With a dielectric-dependent hybrid + spin-orbit coupling, we obtain for a BiSc₀.₇₅Ga₀.₂₅O₃/SrTiO₃ heterostructure, pseudomorphic on SrTiO₃(001) a hole barrier from the first layer into the second of 0.712 eV, a calculated first layer's gap of 3.510 eV and a calculated second layer's gap of 3.447 eV. With r2SCAN+rVV10, we obtain for ZnP₂(001) on top of SrBr₂(001) a work of separation of 0.52 J/m², a shortest distance across of 2.58 Å and an interface dipole of 0.36 eV. With r2SCAN with HSE06 band edges, we obtain for YTe on AlGaN2(000-1) (remark: this method failed its lab check) an electron barrier of 2.69 eV and a hole barrier of 1.49 eV. With r2SCAN with hybrid band edges, we obtain for Ca₂Sc₂O₅ deposited on 4H-SiC (remark: a learned potential made the glass; this method failed a lab check: barrier for electrons) an electron barrier of 0.27 eV. With r2SCAN with HSE06 band edges, we obtain for TaAl₃/N-terminated diamond(001) (remark: this method failed its lab check) an electron barrier of 3.30 eV and a hole barrier of 2.00 eV. With r2SCAN+rVV10, we obtain for SrY₂O₄(001) on top of BeS(110) a work of separation of 1.33 J/m², a shortest distance across of 1.53 Å and an interface dipole of -0.98 eV. Calculations on a CaZrO₃/Ca₀.₅Ba₀.₅HfO₃ heterostructure, pseudomorphic on CaZrO₃(001) with a dielectric-dependent hybrid + spin-orbit coupling yield a hole barrier from the first layer into the second of 0.031 eV, a calculated first layer's gap of 6.155 eV and a calculated second layer's gap of 5.950 eV. With r2SCAN with HSE06 band edges, we obtain for ZrGe/SiGe(110) an electron barrier of 0.58 eV and a hole barrier of 0.45 eV. With r2SCAN+rVV10, we obtain for Y₆WO₁₂(112̄0) on top of K₂O(111) a work of separation of 1.18 J/m², a shortest distance across of 2.13 Å and an interface dipole of 0.51 eV. Calculations on In0.125Al0.875N/Al0.1875Ga0.8125N on ZnO(0001) with HSE06 + spin-orbit coupling (remark: this method failed a lab check: barrier for holes) yield a hole barrier from the first layer into the second of -0.305 eV. With a dielectric-dependent hybrid + spin-orbit coupling, we obtain for a LaAlO₃/BiSc₀.₅Al₀.₅O₃ heterostructure, pseudomorphic on LaAlO₃(001) (remark: this method failed a lab check: barrier for electrons) an electron barrier from the first layer into the second of -1.193 eV. Calculations on TiNiGa/Si(001) with r²SCAN yield an interface energy of 0.79 J/m².